Q: What does HSE06 with spin–orbit coupling give for holes in Na2ZnS2 (space group Ibam)?
A: The highest power factor over relaxation time (300 K) is 13 ×10¹⁰ W/(m K² s), the highest power factor over relaxation time (600 K) is 29 ×10¹⁰ W/(m K² s) and the highest power factor over relaxation time (900 K) is 36 ×10¹⁰ W/(m K² s).